Computed values

atomic oxygen adsorbed on the Mo(321) surface at a cyclopentadienyl precoverage of 2.4 nm⁻², supercell area of 1.67 nm² | RPBE//rev-vdW-DF2 (remark: the same calculation in rev-vdW-DF2 missed its lab check on clean surfaces; the layer has a lower arrangement that the search missed; the clean surface's cell may differ in width) | change in adsorbate binding energy from the clean surface (positive = weakened, negative = strengthened) 0.23 eV
CH2OH adsorbed on Ru(10-15) precovered with 2.4 Me-amd per nm², 1.69 nm² cell, Me-amd: N,N'-dimethylacetamidinate | optB88-vdW//rev-vdW-DF2 (remark: the same calculation in rev-vdW-DF2 missed its lab check on clean surfaces; the clean surface's cell may differ in width) | change in adsorbate binding energy from the clean surface (positive = weakened, negative = strengthened) 0.46 eV